Calculated properties

DFT (PBE) gives the point defect Va(O)⁰ (next to 1 Re and 1 W) in O₆ReW [P4/mmm, #123] (32-atom cell, μ_i = μ_i(pure element)) a defect formation enthalpy ΔH_f of 3.2 eV.